Calculated properties

Compound	Space group	System	Functional	CO adsorption energy using the revised PBE functional of Hammer, Hansen and Nørskov [eV]
La2Ni4CuGe3	P4mm	(001) surface	RPBE	-1.09